the aqueous cleavage of the Si-F bond of SiH3-F by water, 3 further explicit waters, in pure water, associative path
functional: DLPNO-CCSD(T)/CBS//B3LYP-D4 plus ωB97M-V/SMD solvation
remark: this method missed its lab check; in ωB97M-V/SMD it lies below a neighboring minimum, so is no barrier from that side
ΔG(TS2, 2 H transfers) vs. separated reactants at 25 °C: 76.8 kJ mol⁻¹
Gibbs energy ΔG at 25 °C of the third TS referenced to the separated reactants (Si–F bond rupture accompanied by 2 hydrogen transfers): 79.7 kJ mol⁻¹